an excess Rh atom dissolved in P-doped SiO2 glass with P:Si of 1:8 (net charge +2, mean of per-cell minimum-energy sites) was studied in DFT-r2SCAN (remark: the glass is a bond-switching model), where its Bader charge on the Rh atom equals 1.20 e and its total magnetization equals 1.7 μ_B.

A surface Rh atom (bonded to 9 Rh, and to Cl of the adsorbate; level with the adsorbate-free surface's top heavy atom; one of 4 alike) beside intact adsorbed WCl5 on bare Rh(111) slab (surface coverage 1.01 nm⁻²) was studied in r2SCAN on r2SCAN+rVV10 geometries (remark: includes a rearrangement of the slab; may be in another magnetic state; at best metastable, as a reacted form is lower), where its Bader effective charge of rhodium in the ground state equals 0.04 e, its Bader charge on core-ionised Rh, counting the hole's positive charge equals -0.07 e and its spread of the Rh 3d5/2 initial-state shifts across like atoms (highest minus lowest) equals 0.06 eV.

interstitially incorporated Rh in amorphous TiSi₂O₆ (q = 0, mean over supercells) was studied in DFT-r2SCAN (remark: a learned potential made the glass), where its Bader charge of rhodium (Rh) at the beginning of the diffusion hop equals 0.34 e, its net spin moment at the start of migration equals 1 μ_B, its closest-atom distance from Rh at the starting site for migration equals 2.06 angstrom and its initial-state strain energy of the glass matrix for migration equals 0.80 eV.